Simulation summary

* BaMg3Sn2 (space group C2/m): r²SCAN (remark: may be too low, without LO-TO splitting) highest lattice vibrational frequency 291 cm^-1